Calculated properties

Within DFT-r2SCAN, Nb6MoCo (I4/mmm) is found to have a minimum niobium–cobalt bond distance d_min of 2.76 Å, a minimum niobium–molybdenum bond distance d_min of 2.76 Å and a first-neighbor distance r(Nb–Nb) of 2.82 Å.
MgAg2ZnGa (P3m1) was studied in DFT-r2SCAN, where its absorptive part of the interband relative permittivity at 0.5 eV equals 5.7, its absorptive part of the interband relative permittivity at 0.75 eV equals 20, its absorptive part of the interband relative permittivity at 1 eV equals 16, its absorptive part of the interband relative permittivity at 1.25 eV equals 10, its absorptive part of the interband relative permittivity at 1.5 eV equals 11 and its absorptive part of the interband relative permittivity at 2 eV equals 26.
Within DFT-r2SCAN, CaMg2Co9 (R-3m) is found to have an average volume per atom of 13.6 Å³ per atom.
Within DFT-r2SCAN, TaNiPtCu (I-4m2) is found to have an enthalpy of formation of -0.42 eV atom⁻¹.
Within DFT-r2SCAN, Sr2Bi2O5 (Ima2) is found to have a splitting of the top two valence bands of 0.94 eV.
Within r2SCAN+U, NaCuNiF6 (P-31c) is found to have an electron occupation of the 3d subshell per copper atom of 8.7, a Cu 3d-band center vs. VBM (occupied states) of -5.31 eV, an electron occupation of the 3d subshell per nickel atom of 8.1, a Ni 3d-band center vs. VBM (occupied states) of -1.35 eV, an electron occupation of the 2p subshell per fluorine atom of 5.7 and a F 2p-band center vs. VBM (occupied states) of -2.64 eV.
Within DFT-r2SCAN, Ca2Rh4PtSb3 (P-4m2) is found to have an EFG tensor eigenvalue Vzz for Ca of -1.01 ×10²¹ V/m², an EFG asymmetry parameter η at the Ca site of 0.85, an absolute value of the nuclear quadrupole coupling constant of calcium of 0.999 MHz and a highest zero-field quadrupole resonance frequency of the Ca nuclei of 0.197 MHz.
Within DFT-r2SCAN, AgIn3 (Pm-3m) is found to have an EFG tensor eigenvalue Vzz for Ag of -0.99 ×10²¹ V/m² and an EFG asymmetry parameter η at the Ag site of 0.00.